Calculated properties

1. double perovskite Sr₂ErMoO₆: r2SCAN+U elastic modulus c44 68.5 GPa, elastic modulus c55 73.1 GPa, elastic modulus c66 94.7 GPa, elastic modulus c15 -0.6 GPa, elastic modulus c25 -0.5 GPa, elastic modulus c35 7.5 GPa
2. Sc₃AsTe₃ [P6₃/m, no. 176]: r2SCAN+rVV10 occupation n_5s per Te atom 1.8, centroid of the occupied Te 5s PDOS (EF = 0) -11.10 eV, occupation n_5p per Te atom 4.6, centroid of the occupied Te 5p PDOS (EF = 0) -2.65 eV
3. Sc₃Au₄Zn₂ [C2/m, no. 12]: r2SCAN heat of formation -0.69 eV/atom
4. Li₄CuOsO₆ [C2, no. 5]: r2SCAN+U absolute value of the spin moment μS at the Cu site (SOC included) 0.64 Bohr magnetons, absolute value of the spin moment μS at the Os site (SOC included) 0.79 Bohr magnetons
5. NiRhZnGe [I-4m2]: r2SCAN imaginary dielectric function ε2 (interband only) at 0.5 eV 43, imaginary dielectric function ε2 (interband only) at 0.75 eV 25, imaginary dielectric function ε2 (interband only) at 1 eV 17, imaginary dielectric function ε2 (interband only) at 1.25 eV 15, imaginary dielectric function ε2 (interband only) at 1.5 eV 13, imaginary dielectric function ε2 (interband only) at 2 eV 15
6. BaYAgSe₃ [P2₁/m, no. 11]: r2SCAN+rVV10 elastic modulus c11 57.9 GPa, elastic modulus c12 31.9 GPa, elastic modulus c13 32.5 GPa, elastic modulus c22 100 GPa, elastic modulus c23 30.7 GPa, elastic modulus c33 86.9 GPa
7. WCr₈ [I4/mmm, no. 139]: r2SCAN K0 124 GPa
8. C₁₀H₁₂MnN₂O₈S₂ [P2₁/c, no. 14]: r2SCAN+rVV10 nearest-neighbour H–O distance 0.98 Å, nearest-neighbour H–C distance 1.08 Å, nearest-neighbour N–C distance 1.34 Å, closest C–C contact distance 1.39 Å, nearest-neighbour O–S distance 1.46 Å, nearest-neighbour Mn–O distance 2.16 Å
9. TaV₆W₅ [Immm, no. 71]: r2SCAN Drude plasma energy ħΩ_p 6.53 eV, root mean square (RMS) electron velocity on the Fermi surface 4.93 ×10⁵ m/s, ρ·λ 6.31 ×10⁻¹⁶ Ω m², lowest Drude plasma frequency 6.10 eV, ωp,max 7.25 eV, resistivity scaling figure of merit ρλ for the best axis 5.22 ×10⁻¹⁶ Ω m²
10. Sr₂LaAu₂ [P4/mbm, no. 127]: r2SCAN absorption cross section per unit volume of a small sphere in water from 400 to 700 nm 40 μm²/μm³, absorption cross section per unit volume of a small sphere in water from 700 to 1350 nm 6.4 μm²/μm³
11. Y6Cu5Zn [Cmmm]: r2SCAN ρλ product along the least favorable axis 16.1 ×10⁻¹⁶ Ω m²
12. AgAl₅Te₈ [C2, no. 5]: r2SCAN+rVV10 occupation n_4d per Ag atom 9.9, occupied Ag 4d band centre relative to the VBM -3.59 eV, occupation n_3p per Al atom 1.8, occupation n_5s per Te atom 1.7, occupied Te 5s band centre relative to the VBM -11.21 eV, occupation n_5p per Te atom 4.4
13. Ba₂ZnAs₂ [P2₁/c, no. 14]: r2SCAN+rVV10 occupation n_5p per Ba atom 6.0, occupied Ba 5p band centre relative to the VBM -13.04 eV, occupation n_3d per Zn atom 10, occupied Zn 3d band centre relative to the VBM -7.01 eV, occupation n_4s per As atom 1.8, occupied As 4s band centre relative to the VBM -9.53 eV
14. NaCaSb [P-62m, no. 189]: r2SCAN+rVV10 mean atomic volume 28.5 Å^3/atom
15. Ni₆Zn₂Al [P-62m, no. 189]: r2SCAN real part of the relative permittivity at 633 nm -7.8, imaginary part of the dielectric constant at a wavelength of 633 nm 16
16. Fe₂MnGa [I4/mmm, no. 139]: r2SCAN imaginary dielectric function ε2 (interband only) at 3 eV 12, imaginary dielectric function ε2 (interband only) at 5 eV 6.7
17. NaNi(NO₃)₂ [R-3, no. 148]: HSE06 largest magnitude of the magnetisation integrated over one Ni-centred atomic sphere 1.63 Bohr magnetons, largest magnitude of the magnetisation integrated over one N-centred atomic sphere 0.15 Bohr magnetons
18. Tl₂OsBr₄Cl₂ [C2/m, no. 12]: r2SCAN+rVV10 heat of formation -0.74 eV/atom
19. Y₃PTe₂ [C2/m, no. 12]: r2SCAN+rVV10 imaginary dielectric function ε2 (interband only) at 3 eV 4.8, imaginary dielectric function ε2 (interband only) at 5 eV 9.6
20. TiCoSi [P-62m, no. 189]: r2SCAN AFM–PM transition temperature TN 285 K, mean-field critical temperature 408 K, Weiss temperature θW 73 K, magnon energy bandwidth 396 meV, maximum spin wave speed c_max 81 km s⁻¹, slowest spin-wave velocity vsw 44 km s⁻¹
21. Ba₄PtAu [C2/c, no. 15]: r2SCAN+rVV10 N(EF) with SOC 0.76 per eV per atom
22. PbCo(SeO₃)₂ [Pna2₁, no. 33]: r2SCAN+U average Bader volume of Pb 21.4 Å³, average Bader volume of Co 9.3 Å³, average Bader volume of Se 14.8 Å³, average Bader volume of O 13.3 Å³
23. K₃InPa₂Te₆ [C2/m, no. 12]: r2SCAN+rVV10 electron effective mass mn* (density of states) 7.6 m_0, electron effective density of states (Nc) at 300 K 5.3e+20 cm^-3, gap to the next-higher conduction band in the same spin channel 0.03 eV, mh* 1.9 m_0, density of states effective mass of holes 2.0 m_0, effective density of states at the valence band edge at 300 K 6.9e+19 cm^-3
24. Ba₆PtS [R-3, no. 148]: r2SCAN nearest-neighbour Ba–Pt distance 3.16 Å, nearest-neighbour Ba–S distance 3.21 Å